Calculated properties

## CaGaGe (P63/mmc)
r²SCAN results
density of states at the Fermi energy: 0.24 per eV per atom